Computed values

| Crystal | Symmetry | System | Theory | Remark | Result |
|---|---|---|---|---|---|
| BiLaTeY | R3m, no. 160 | neutral yttrium vacancy defect, 52-atom cell, μi = μi(pure element) | r2SCAN+SOC | doubtful: it includes the strain energy of another functional's geometry | ΔEf 1.73 eV |
| CoCuScSn | F-43m, no. 216 | neutral cobalt vacancy defect, 32-atom cell, μi = μi(pure element) | AM05 | doubtful: it includes the strain energy of another functional's geometry | ΔEf 0.09 eV |
| B2VW2 | P4/mbm, no. 127 | - | GGA-PBEsol | - | DOS within ~0.4 eV of EF 0.459 states/eV per atom |
| CaN4Sr2W | Pmn21, no. 31 | neutral nitrogen vacancy defect (site 1 of 3), 32-atom cell, μi = μi(pure element) | HSE | - | ΔEf 2.96 eV |
| Fe4Mn3 | R3, no. 146 | platinum atom occupying an iron lattice site (site 2 of 2), 1 of 20 replaced | r2SCAN+rVV10 | doubtful: the run may have ended in a false, metastable or unconverged electronic or spin state | DOS within ~0.4 eV of EF 0.757 states/eV per atom; spin polarisation near the Fermi level -57.29 %; net spin magnetization integrated over the cell 106.4 μB; maximum site-projected spin moment 3.692 μB |
| HfMgZn11 | P-1, no. 2 | lithium atom occupying a zinc lattice site (site 5 of 7), 1 of 22 replaced | HSE | - | DOS within ~0.4 eV of EF 0.213 states/eV per atom |
| B5N4P | I-4, no. 82 | - | GGA-PBEsol | - | hole eff. mass (directional harmonic avg.) 0.574 m_0; GH 292.1 GPa; Hill-averaged Young's modulus 666.0 GPa; elastic constant C11 660.5 GPa; elastic constant C12 109.9 GPa |
| NbW | Cmmm, no. 65 | (010) face, 9.1 Å thick film | GGA-PBEsol | - | work function 4.70 eV |
| alpha-diplatinum silicide | - | zinc atom occupying a platinum lattice site, 1 of 16 replaced | r²SCAN | - | cell parameter a 3.933 Å; c 6.005 Å; mean dopant–neighbour distance over the 10 closest atoms 2.696 Å; lattice volume change on a per-atom basis 0.241 % |
| Al8Ir2V | Immm, no. 71 | silicon atom occupying an aluminum lattice site (next to 7 Al, 3 Ir and 1 V), 1 of 32 replaced | GGA-PBEsol | - | substitution energy 0.25 eV |
| Ca5Ag | P4/mmm | (101) surface, 11.0 Å film | r2SCAN+SOC | - | DOS within ~0.2 eV of EF 1.184 states/eV per atom |
| Al2Au2Sc3Zn2 | Cm, no. 8 | - | HSE | - | DOS within ~0.4 eV of EF 0.380 states/eV per atom |